Computed values

HSE06 predicts that molybdic anhydride (MoO3) (Pbcn) has a net magnetic moment of 0.00 μB/atom.
r2SCAN gives Pd3Ag (Cmmm) a root-mean-square Fermi velocity of 4.73 10⁵ m/s, a plasma frequency along a of 6.04 eV, a plasma frequency along b of 5.83 eV and a plasma frequency along c of 6.61 eV.
r2SCAN gives Zr3PtC (Cmcm) a volume of 17.7 Å³/atom.
r2SCAN+U predicts that CaCu3O4 (Pm-3n) has a largest atomic moment of 0.59 μB, a magnetisation of 0.00 T and a lead of parallel spins over the best other order of -74 meV per magnetic atom.
r2SCAN gives orthorhombic perovskite scandium orthoaluminate a formation energy of -3.58 eV/atom.
r2SCAN gives GdNiAl2 (Cmcm) a volume of 18.0 Å³/atom.
r2SCAN gives RhCu4 (R-3m) (remark: the magnetic order is undecided) a net magnetic moment of 0.05 μB/atom.
r2SCAN predicts that the NaCu3Se2(111) surface (C2/m) has a surface energy of 0.36 J/m2.
r2SCAN predicts that Ba3Ag3Zn (C2/m) has a phonon-limited resistivity at 300 K along the best direction in r2SCAN of 55.08 μΩ cm.
an optimally tuned hybrid (PBE-based, with a spin-orbit correction) predicts that Sc2MoO6 (P42/mnm) has a calculated excess of the least direct gap over the band gap, by the optimally tuned hybrid of 0.00 eV.
PBEsol predicts that TiV2O7 (Pa-3) has a shear modulus of 39 GPa and a Young's modulus of 98 GPa.
r2SCAN gives MnIrBr6 (C2) a formation energy of -0.68 eV/atom.